{"compound": "Ba8Cu3Au3Zn2", "space_group": "P1", "method": "r2SCAN+SOC", "near-Fermi-level density of states (DOS, window half-width ≈ 0.4 eV) [states/eV per atom]": 0.748}